Computed values

According to r²SCAN+D3(BJ), spinel Si3N4 (remark: doubtful: it includes the strain energy of another functional's geometry) has an E − E(P63/m) of 134.6 meV atom⁻¹.